Simulation summary

Formula & Case & Functional & Remark & F 1s core-level shift (CLS) from the line of F bound to N in gas-phase NF3 [eV] \\
\hline
bare, unpassivated (001) surface of the monoclinic polymorph of HfO2 & F atom (bonded to 2 Hf of the surface; one of 3 alike) of reacted NF3 (split into N (on O) and 3 × F (on Hf)), 0.95 nm⁻² coverage & HSE06 ΔSCF on r2SCAN+rVV10 geometries & not checked against measurements; the surface is metastable, as it has a lower form; other products may be lower & -4.35 \\